Crystal & Symmetry & System & Functional & Remark & log₁₀ c_eq (dissolved O atoms per host atom, T = 100 °C) & log₁₀ c_eq (dissolved O atoms per host atom, T = 400 °C) & log₁₀ c_eq (dissolved O atoms per host atom, T = 800 °C) \\
\hline
tantalum diboride & P6/mmm & oxygen interstitial (O_i), P_O2 = 1 bar, solid solution only, compounds not considered & r2SCAN+rVV10 on rescaled r2SCAN geometries & not checked against measurements; the real crystal is probably full of vacancies, unlike this ideal one & -24.6 & -15.8 & -11.7 \\
tantalum disilicide & P6_222 & oxygen interstitial (O_i), P_O2 = 1 bar, solid solution only, compounds not considered & r2SCAN+rVV10 on rescaled r2SCAN geometries & not checked against measurements & -2.6 & -3.5 & -3.9 \\